{"formula": "lithium metaniobate", "sg": "R3c", "case": "LiNbO3-type phase, compressed in the [2-1-10] direction under uniaxial stress conditions", "xc": "r2SCAN", "d(Nb–O) of the most stretched bond at compressive strain εc = 10% [Å]": 2.332, "d(Nb–O) of the most stretched bond at compressive strain εc = 12% [Å]": 2.386, "d(Nb–O) of the most stretched bond at compressive strain εc = 14% [Å]": 2.467, "d(Nb–O) of the most stretched bond at compressive strain εc = 16% [Å]": 2.575}